crystal, space group, system, functional, remark, isotropic ⁶⁹Ga hyperfine coupling a [MHz], axial ⁶⁹Ga hyperfine coupling b (A∥ = a + 2b) [MHz]
wurtzite GaN, P63mc, "interstitial Co, charge +1, spin 1, about C3v symmetry, nucleus: Ga with 4 N at 1.94 to 1.96 Å, 3.81 Å from the atom with the most spin, mean of 3 alike", PBEsol on HSE06 geometries, the isotropic part lacks core polarization, -1.12, -0.42